Simulation summary

Calculations on an O atom (bonded to 2 Ga and 1 Zn; 3.48 Å from the defect) at interstitial H (charge -1; as a hydroxyl; nearest metals Zn at 2.4 Å, Ga at 2.7 Å, In at 2.8 Å, In at 2.9 Å and Zn at 3.3 Å) in amorphous-phase InGaZnO$_4$ with LAK on r²SCAN geometries (remark: such values missed their lab check; a learned potential made the glass; metals trap two of the electrons, and in HSE06 such forms are almost never as stable as charge +1; includes a lasting rearrangement of the glass) yield a quadrupole coupling C_Q of ¹⁷O of 4.06 MHz.